Crystal	Symmetry	System	Theory	Remark	Result	experimental value
Na2CaOF2	P4/mmm	-0.5% biaxial strain in the (001) plane	SCAN	-	calculated band gap 2.47 eV	-
ordered In0.5GaAl0.5O3	R3	-	GGA-PBE	-	lattice constant a 5.143 Å; lattice constant c 13.65 Å; density 6.009 g/cm³; mean distance to the nearest neighbour 1.953 Å	-
C (carbon)	Fd-3m	-	GGA-PBEsol	-	Poisson's ratio (Hill average) 0.079; Vickers hardness (empirical estimate) 79.67 GPa; longitudinal speed of sound in a polycrystal 18.03 km/s; transverse speed of sound in a polycrystal 12.19 km/s; elastic Debye temperature 2228 K	Poisson's ratio = 0.07 (diamond, 298 K), Knoop hardness = 7000 kgf/mm², or 68.65 GPa (diamond, natural), longitudinal speed of sound = 18 km/s (diamond, 293 K), transverse speed of sound = 12300 m/s (diamond), Debye temperature = 1860 K (diamond, approximate)
Ga5Al3Se8	P3m1	+3% biaxial strain in the (0001) plane, other dimensions held	PBE+D3(BJ)	-	calculated band gap 0.67 eV	-
VAsBr	-	sheet	GGA-PBEsol	-	net magnetic moment 0.33 μB per atom	-
InBAl2P4	P3m1	-	PBE+D3(BJ)	-	volume 19.2 Å³ per atom	-
WNbS3Se	-	sheet, uniaxially strained in-plane by -0.75%, normal to a shortest lattice vector	GGA-PBE	doubtful	work function 5.81 eV	-
ordered Zr0.5Ti0.5Si	Pmmm	-	GGA-PBE	-	formation energy -0.51 eV per atom	-
CdTeMoO6	-	sheet, uniaxially strained in-plane by +3%, normal to a shortest lattice vector	r²SCAN	-	energy relative to the unstrained cell 1.226 meV/atom; uniaxial stress, positive in tension 1.450 N/m	-
SbInSe2Te	R3m	-	HSE06@PBE	doubtful: the step to a band edge, which was taken from another method's bands, may not hold here	calculated smallest direct gap 0.391 eV	-
LiAg	P3m1	-	GGA-PBEsol	-	density of states within about 0.2 eV of the Fermi level 0.341 states/eV per atom; mean Fermi velocity 9.559 10⁵ m/s	-
GaInNAs	R3m	at a pressure of 1 GPa	r2SCAN+rVV10	-	density of states within about 0.2 eV of the Fermi level 0.204 states/eV per atom	-
NiCu3	Pm-3m	fixed PtCu3 cell	DFT-LDA	-	mean Fermi velocity 4.014 10⁵ m/s; largest spin moment on one atom 0.000 μB	-
ZrNbSi4	P2/c	-	GGA-PBEsol	-	density 5.381 g/cm³; mean distance to the nearest neighbour 2.570 Å; lattice constant a 4.897 Å; lattice constant b 8.751 Å; lattice constant c 4.901 Å; β of the conventional cell 119.4 °	-
RuV3O8	Pmmm	-	GGA-PBEsol	-	calculated band gap 0.00 eV	-
BiPb2TaO6	Pmm2	-	GGA-PBE	-	volume 17.7 Å³ per atom	-
MoSiC2	P3m1	P3m1 order with 25% unlike pairs	GGA-PBE	-	lattice constant a 3.120 Å; lattice constant c 11.03 Å; density 5.291 g/cm³; mean distance to the nearest neighbour 1.926 Å	-
CoAuGa2Al2	R-3m	-	MACE-MPA-0 (machine-learned potential)	-	shear modulus (Hill average) 33.33 GPa; Young's modulus (Hill average) 89.18 GPa; elastic constant C11 141.8 GPa; elastic constant C12 66.71 GPa; elastic constant C13 71.10 GPa; elastic constant C33 123.5 GPa	-
zinc-blende GaSb	F-43m	-	GGA-PBEsol	-	bulk modulus 52 GPa	bulk modulus = 57 GPa (zincblende)
AuFeV2O7	C2	(001) in-plane biaxial strain of +1%	GGA-PBE	-	longest distance from V to its first shell of neighbours 1.806 Å; strain normal to the (001) plane -0.788 %	-
CaRu2HfO6	R32	-	GGA-PBEsol	-	density of states within about 0.2 eV of the Fermi level 0.665 states/eV per atom; spin polarisation near the Fermi level -25.13 %; largest spin moment on one atom 0.532 μB	-
ordered Sn0.125Ge0.125Si0.75	Cm	(010) in-plane biaxial strain of +1.6%	GFN1-xTB (tight binding)	-	volume 23.7 Å³ per atom	-
inverse spinel magnesium gallium oxide	Imma	-	GFN1-xTB (tight binding)	-	energy relative to the Fd-3m structure -118.8 meV/atom	-
InBeAs	P63/mmc	-	r²SCAN	-	calculated band gap 0.00 eV	-